We ran r2SCAN shifted to the HSE06 gap on La₃Ga₄AmO₁₂ (space group Pm, no. 6) and found that its direct absorption edge (α = 1 μm⁻¹) is 3.59 eV, its calculated energy difference ΔE (absorption onset minus band gap) is 0.26 eV, its direct absorption edge (α = 10 μm⁻¹) is 3.63 eV, its direct contribution to the absorption coefficient at 589 nm is 0.00 per μm and its ideal solar cell efficiency for a 0.5 μm thick absorber with direct absorption only is 0.7 %.
We ran r2SCAN+U+rVV10 shifted to the HSE06 gap on NH₄Co(HCO₂)Cl₂ (space group C2/c, no. 15) and found that its direct absorption edge (α = 1 μm⁻¹) is 4.57 eV, its calculated energy difference ΔE (absorption onset minus band gap) is 0.09 eV, its direct absorption edge (α = 10 μm⁻¹) is 5.53 eV, its direct contribution to the absorption coefficient at 589 nm is 0.00 per μm and its ideal solar cell efficiency for a 0.5 μm thick absorber with direct absorption only is 0.0 %.
We ran r2SCAN+rVV10 shifted to the HSE06 gap on C₁₀H₂₄GaN₃ (space group P-1, no. 2) and found that its direct absorption edge (α = 1 μm⁻¹) is 5.85 eV, its calculated energy difference ΔE (absorption onset minus band gap) is 0.30 eV, its direct absorption edge (α = 10 μm⁻¹) is 6.88 eV, its direct contribution to the absorption coefficient at 589 nm is 0.00 per μm and its ideal solar cell efficiency for a 0.5 μm thick absorber with direct absorption only is 0.0 %.
When C₁₉H₁₈O₂ (space group Cc, no. 9) is calculated with r2SCAN+rVV10 shifted to the HSE06 gap, the direct absorption edge (α = 1 μm⁻¹) is 3.93 eV, the calculated energy difference ΔE (absorption onset minus band gap) is 0.04 eV, the direct absorption edge (α = 10 μm⁻¹) is 3.98 eV, the direct contribution to the absorption coefficient at 589 nm is 0.00 per μm and the ideal solar cell efficiency for a 0.5 μm thick absorber with direct absorption only is 0.1 %.
When Mg₁₄ZnCoO₁₆ (space group Pmmm, no. 47) is calculated with r2SCAN+U shifted to the HSE06 gap, the direct absorption edge (α = 1 μm⁻¹) is 5.76 eV, the calculated energy difference ΔE (absorption onset minus band gap) is 1.19 eV, the direct absorption edge (α = 10 μm⁻¹) is 6.45 eV, the direct contribution to the absorption coefficient at 589 nm is 0.00 per μm and the ideal solar cell efficiency for a 0.5 μm thick absorber with direct absorption only is 0.0 %.
We ran r2SCAN+rVV10 shifted to the HSE06 gap on C14H14N2O4 (space group P-1) and found that its direct absorption edge (α = 1 μm⁻¹) is 4.37 eV, its calculated energy difference ΔE (absorption onset minus band gap) is 0.07 eV, its direct absorption edge (α = 10 μm⁻¹) is 4.74 eV, its direct contribution to the absorption coefficient at 589 nm is 0.00 per μm and its ideal solar cell efficiency for a 0.5 μm thick absorber with direct absorption only is 0.0 %.
When KAs₄O₆I (space group P6/mmm, no. 191) is calculated with r2SCAN+rVV10 shifted to the HSE06 gap, the direct absorption edge (α = 1 μm⁻¹) is 4.29 eV, the calculated energy difference ΔE (absorption onset minus band gap) is 0.65 eV, the direct absorption edge (α = 10 μm⁻¹) is 4.36 eV, the direct contribution to the absorption coefficient at 589 nm is 0.00 per μm and the ideal solar cell efficiency for a 0.5 μm thick absorber with direct absorption only is 0.0 %.
When BaTi₂(P₂O₇)₂ (space group C2/c, no. 15) is calculated with r2SCAN+U shifted to the HSE06 gap, the direct absorption edge (α = 1 μm⁻¹) is 3.31 eV, the calculated energy difference ΔE (absorption onset minus band gap) is 0.35 eV, the direct absorption edge (α = 10 μm⁻¹) is 5.99 eV, the direct contribution to the absorption coefficient at 589 nm is 0.00 per μm and the ideal solar cell efficiency for a 0.5 μm thick absorber with direct absorption only is 1.3 %.
We ran r2SCAN shifted to the HSE06 gap on tetragonal SrHfO3 (space group I4/mcm) and found that its direct absorption edge (α = 1 μm⁻¹) is 5.88 eV, its calculated energy difference ΔE (absorption onset minus band gap) is 0.16 eV, its direct absorption edge (α = 10 μm⁻¹) is 6.31 eV, its direct contribution to the absorption coefficient at 589 nm is 0.00 per μm and its ideal solar cell efficiency for a 0.5 μm thick absorber with direct absorption only is 0.0 %.
We ran r2SCAN shifted to the HSE06 gap on Bi(SO₄)F (space group Pnma, no. 62) and found that its direct absorption edge (α = 1 μm⁻¹) is 5.75 eV, its calculated energy difference ΔE (absorption onset minus band gap) is 0.04 eV, its direct absorption edge (α = 10 μm⁻¹) is 5.94 eV, its direct contribution to the absorption coefficient at 589 nm is 0.00 per μm and its ideal solar cell efficiency for a 0.5 μm thick absorber with direct absorption only is 0.0 %.
When Rb2HfF6 (space group P42/mnm) is calculated with r2SCAN shifted to the HSE06 gap, the direct absorption edge (α = 1 μm⁻¹) is 9.14 eV, the calculated energy difference ΔE (absorption onset minus band gap) is 0.33 eV, the direct absorption edge (α = 10 μm⁻¹) is 10.06 eV, the direct contribution to the absorption coefficient at 589 nm is 0.00 per μm and the ideal solar cell efficiency for a 0.5 μm thick absorber with direct absorption only is 0.0 %.
We ran r2SCAN+rVV10 shifted to the HSE06 gap on NH₄HCO₂ (space group Pc, no. 7) and found that its direct absorption edge (α = 1 μm⁻¹) is 6.87 eV, its calculated energy difference ΔE (absorption onset minus band gap) is 0.48 eV, its direct absorption edge (α = 10 μm⁻¹) is 7.53 eV, its direct contribution to the absorption coefficient at 589 nm is 0.00 per μm and its ideal solar cell efficiency for a 0.5 μm thick absorber with direct absorption only is 0.0 %.
When SbOBr (space group C2/m, no. 12) is calculated with r2SCAN+rVV10 shifted to the HSE06 gap, the direct absorption edge (α = 1 μm⁻¹) is 3.02 eV, the calculated energy difference ΔE (absorption onset minus band gap) is 0.01 eV, the direct absorption edge (α = 10 μm⁻¹) is 3.78 eV, the direct contribution to the absorption coefficient at 589 nm is 0.00 per μm and the ideal solar cell efficiency for a 0.5 μm thick absorber with direct absorption only is 4.2 %.
We ran r2SCAN shifted to the HSE06 gap on K₃PrPm₂O₆ (space group C2/m, no. 12) (remark: 4f levels left out) and found that its direct absorption edge (α = 1 μm⁻¹) is 5.25 eV, its calculated energy difference ΔE (absorption onset minus band gap) is 0.09 eV, its direct absorption edge (α = 10 μm⁻¹) is 5.48 eV, its direct contribution to the absorption coefficient at 589 nm is 0.00 per μm and its ideal solar cell efficiency for a 0.5 μm thick absorber with direct absorption only is 0.0 %.
When Pu(SeO₃)₂ (space group P2₁/c, no. 14) is calculated with r2SCAN shifted to the HSE06 gap, the direct absorption edge (α = 1 μm⁻¹) is 2.79 eV, the calculated energy difference ΔE (absorption onset minus band gap) is 0.07 eV, the direct absorption edge (α = 10 μm⁻¹) is 3.69 eV, the direct contribution to the absorption coefficient at 589 nm is 0.00 per μm and the ideal solar cell efficiency for a 0.5 μm thick absorber with direct absorption only is 6.9 %.
We ran r2SCAN+U shifted to the HSE06 gap on Na₃Cr₂VO₆ (space group C2/m, no. 12) and found that its direct absorption edge (α = 1 μm⁻¹) is 3.19 eV, its calculated energy difference ΔE (absorption onset minus band gap) is 0.37 eV, its direct absorption edge (α = 10 μm⁻¹) is 4.84 eV, its direct contribution to the absorption coefficient at 589 nm is 0.00 per μm and its ideal solar cell efficiency for a 0.5 μm thick absorber with direct absorption only is 0.9 %.
When queitite (Pb₄Zn₂Si₃O₁₁(SO₄)) is calculated with r2SCAN shifted to the HSE06 gap, the direct absorption edge (α = 1 μm⁻¹) is 5.05 eV, the calculated energy difference ΔE (absorption onset minus band gap) is 0.27 eV, the direct absorption edge (α = 10 μm⁻¹) is 5.37 eV, the direct contribution to the absorption coefficient at 589 nm is 0.00 per μm and the ideal solar cell efficiency for a 0.5 μm thick absorber with direct absorption only is 0.0 %.
When NaCeSn₂Cl₈ (space group P-1, no. 2) is calculated with r2SCAN+U shifted to the HSE06 gap, the direct absorption edge (α = 1 μm⁻¹) is 4.99 eV, the calculated energy difference ΔE (absorption onset minus band gap) is 0.91 eV, the direct absorption edge (α = 10 μm⁻¹) is 5.91 eV, the direct contribution to the absorption coefficient at 589 nm is 0.00 per μm and the ideal solar cell efficiency for a 0.5 μm thick absorber with direct absorption only is 0.0 %.
We ran r2SCAN+rVV10 shifted to the HSE06 gap on RbLuCdSe₃ (space group Cmcm, no. 63) and found that its direct absorption edge (α = 1 μm⁻¹) is 3.13 eV, its calculated energy difference ΔE (absorption onset minus band gap) is 0.12 eV, its direct absorption edge (α = 10 μm⁻¹) is 3.61 eV, its direct contribution to the absorption coefficient at 589 nm is 0.00 per μm and its ideal solar cell efficiency for a 0.5 μm thick absorber with direct absorption only is 3.5 %.
When ZrNbO₄F (space group P222₁, no. 17) is calculated with r2SCAN shifted to the HSE06 gap, the direct absorption edge (α = 1 μm⁻¹) is 5.00 eV, the calculated energy difference ΔE (absorption onset minus band gap) is 0.30 eV, the direct absorption edge (α = 10 μm⁻¹) is 5.46 eV, the direct contribution to the absorption coefficient at 589 nm is 0.00 per μm and the ideal solar cell efficiency for a 0.5 μm thick absorber with direct absorption only is 0.0 %.
When CaC₂ (space group I4/mmm, no. 139) is calculated with r2SCAN shifted to the HSE06 gap, the direct absorption edge (α = 1 μm⁻¹) is 3.84 eV, the calculated energy difference ΔE (absorption onset minus band gap) is 1.23 eV, the direct absorption edge (α = 10 μm⁻¹) is 4.36 eV, the direct contribution to the absorption coefficient at 589 nm is 0.00 per μm and the ideal solar cell efficiency for a 0.5 μm thick absorber with direct absorption only is 0.1 %.
We ran r2SCAN+rVV10 shifted to the HSE06 gap on C₁₀H₉N₃O₄ (space group P-1, no. 2) and found that its direct absorption edge (α = 1 μm⁻¹) is 3.44 eV, its calculated energy difference ΔE (absorption onset minus band gap) is 0.09 eV, its direct absorption edge (α = 10 μm⁻¹) is 3.53 eV, its direct contribution to the absorption coefficient at 589 nm is 0.00 per μm and its ideal solar cell efficiency for a 0.5 μm thick absorber with direct absorption only is 1.6 %.
We ran r2SCAN+rVV10 shifted to the HSE06 gap on C10H16N10S2Zn (space group C2/c) and found that its direct absorption edge (α = 1 μm⁻¹) is 5.71 eV, its calculated energy difference ΔE (absorption onset minus band gap) is 0.05 eV, its direct absorption edge (α = 10 μm⁻¹) is 5.82 eV, its direct contribution to the absorption coefficient at 589 nm is 0.00 per μm and its ideal solar cell efficiency for a 0.5 μm thick absorber with direct absorption only is 0.0 %.
We ran r2SCAN shifted to the HSE06 gap on Na2Te2O5 (space group C2/c) and found that its direct absorption edge (α = 1 μm⁻¹) is 4.16 eV, its calculated energy difference ΔE (absorption onset minus band gap) is 0.07 eV, its direct absorption edge (α = 10 μm⁻¹) is 4.58 eV, its direct contribution to the absorption coefficient at 589 nm is 0.00 per μm and its ideal solar cell efficiency for a 0.5 μm thick absorber with direct absorption only is 0.0 %.
We ran r2SCAN+rVV10 shifted to the HSE06 gap on Ca₂MgO₂Br₂ (space group I4/mmm, no. 139) and found that its direct absorption edge (α = 1 μm⁻¹) is 6.11 eV, its calculated energy difference ΔE (absorption onset minus band gap) is 0.58 eV, its direct absorption edge (α = 10 μm⁻¹) is 6.52 eV, its direct contribution to the absorption coefficient at 589 nm is 0.00 per μm and its ideal solar cell efficiency for a 0.5 μm thick absorber with direct absorption only is 0.0 %.
We ran r2SCAN+rVV10 shifted to the HSE06 gap on C17H12BrClN2O (space group P-1) and found that its direct absorption edge (α = 1 μm⁻¹) is 3.52 eV, its calculated energy difference ΔE (absorption onset minus band gap) is 0.03 eV, its direct absorption edge (α = 10 μm⁻¹) is 4.29 eV, its direct contribution to the absorption coefficient at 589 nm is 0.00 per μm and its ideal solar cell efficiency for a 0.5 μm thick absorber with direct absorption only is 1.1 %.
We ran r2SCAN+U shifted to the HSE06 gap on Mn₃B₇O₁₃F (space group R3c, no. 161) and found that its direct absorption edge (α = 1 μm⁻¹) is 6.05 eV, its calculated energy difference ΔE (absorption onset minus band gap) is 0.80 eV, its direct absorption edge (α = 10 μm⁻¹) is 7.39 eV, its direct contribution to the absorption coefficient at 589 nm is 0.00 per μm and its ideal solar cell efficiency for a 0.5 μm thick absorber with direct absorption only is 0.0 %.
We ran r2SCAN shifted to the HSE06 gap on LaAg(SeO4)2 (space group P-1) and found that its direct absorption edge (α = 1 μm⁻¹) is 4.93 eV, its calculated energy difference ΔE (absorption onset minus band gap) is 0.65 eV, its direct absorption edge (α = 10 μm⁻¹) is 6.20 eV, its direct contribution to the absorption coefficient at 589 nm is 0.00 per μm and its ideal solar cell efficiency for a 0.5 μm thick absorber with direct absorption only is 0.0 %.
We ran r2SCAN shifted to the HSE06 gap on SrGaAtO₆ (space group P-31c, no. 163) and found that its direct absorption edge (α = 1 μm⁻¹) is 3.22 eV, its calculated energy difference ΔE (absorption onset minus band gap) is 0.30 eV, its direct absorption edge (α = 10 μm⁻¹) is 3.62 eV, its direct contribution to the absorption coefficient at 589 nm is 0.00 per μm and its ideal solar cell efficiency for a 0.5 μm thick absorber with direct absorption only is 2.8 %.
We ran r2SCAN+rVV10 shifted to the HSE06 gap on Na3I2Br (space group I4/mmm) and found that its direct absorption edge (α = 1 μm⁻¹) is 4.86 eV, its calculated energy difference ΔE (absorption onset minus band gap) is 0.04 eV, its direct absorption edge (α = 10 μm⁻¹) is 5.88 eV, its direct contribution to the absorption coefficient at 589 nm is 0.00 per μm and its ideal solar cell efficiency for a 0.5 μm thick absorber with direct absorption only is 0.0 %.
When Co(VO)₂(PO₄)₂ (space group P2₁/c, no. 14) is calculated with r2SCAN+U shifted to the HSE06 gap, the direct absorption edge (α = 1 μm⁻¹) is 3.46 eV, the calculated energy difference ΔE (absorption onset minus band gap) is 0.09 eV, the direct absorption edge (α = 10 μm⁻¹) is 4.68 eV, the direct contribution to the absorption coefficient at 589 nm is 0.00 per μm and the ideal solar cell efficiency for a 0.5 μm thick absorber with direct absorption only is 1.3 %.
When Na2InF5 (space group Cmcm) is calculated with r2SCAN shifted to the HSE06 gap, the direct absorption edge (α = 1 μm⁻¹) is 7.39 eV, the calculated energy difference ΔE (absorption onset minus band gap) is 0.45 eV, the direct absorption edge (α = 10 μm⁻¹) is 7.87 eV, the direct contribution to the absorption coefficient at 589 nm is 0.00 per μm and the ideal solar cell efficiency for a 0.5 μm thick absorber with direct absorption only is 0.0 %.